amorphous InGaZnO_x (In/Ga/Zn molar ratio 1/1/4), O atom (bonded to 3 In and 1 Zn; 3.44 Å from the defect) at interstitial H (charge -1; as a hydroxyl; nearest metals In at 2.4 Å, Zn at 2.5 Å, In at 2.6 Å, Zn at 2.6 Å and Ga at 3.5 Å) by LAK on r²SCAN geometries (remark: such values missed their lab check; a learned potential made the glass; it may ionize in a larger cell; metals trap two of the electrons, and in HSE06 such forms are almost never as stable as charge +1) -> electric quadrupole coupling constant C_Q of the O-17 nucleus 1.76 MHz
amorphous InGaZnO_x (In/Ga/Zn molar ratio 3/1/2), O atom (bonded to 1 In and 3 Zn; 3.23 Å from the defect) at an O vacancy (charge 0; the missing O was bonded to 3 In and 1 Zn; nearest metals Zn at 1.6 Å, In at 1.9 Å, In at 2.5 Å, In at 2.9 Å and In at 3.1 Å) by r²SCAN (remark: such values missed their lab check; a learned potential made the glass; it may ionize in a larger cell) -> electric quadrupole coupling constant C_Q of the O-17 nucleus 1.91 MHz, EFG asymmetry parameter η 0.86